{"formula": "LaScSb", "sg": "I4/mmm", "xc": "r²SCAN-L", "DOS near EF (about ±0.2 eV) [states/eV per atom]": 1.411}